DFT results

| formula | symmetry | case | functional | remark | ²⁹Si a_iso [MHz] | ²⁹Si dipolar hyperfine coupling T (A∥ = a_iso + 2T) [MHz] |
|---|---|---|---|---|---|---|
| 4H-silicon carbide | P63mc, no. 186 | P dopant on a Si site adjacent to a vanadium dopant on a Si site, 4H polytype, charge 0, spin 1, on the quasi-cubic site of Si and the quasi-cubic site of Si, about C1 symmetry, nucleus: Si with 4 C at 1.83 to 1.93 Å, 3.08 Å from the atom with the most spin | r2SCAN on HSE06 geometries | the isotropic part lacks core polarization | -21.2 | -0.76 |